{"formula": "fourth intermediate in the aqueous cleavage of the Si-N bond of Si(NH2)3-NH2 (a cluster model of silicon nitride) by HF with acetic acid", "case": "3 further explicit waters, etchant at 1 mol/L, its parts already together, associative path; at this point: adduct", "xc": "ωB97M-V/SMD//B3LYP-D4", "Si-N Wiberg bond order (bond to the leaving group)": 0.43, "intrinsic atomic orbital charge on the central Si [e]": 1.76, "intrinsic atomic orbital charge on the leaving N [e]": -0.75}